Computed values

PBEsol predicts that Sr₂CdPBi in Cmc2₁, #36 (remark: doubtful: the gap is so narrow that the bands may be inverted) has a reciprocal of the direction-averaged inverse hole effective mass of 0.086 m_0.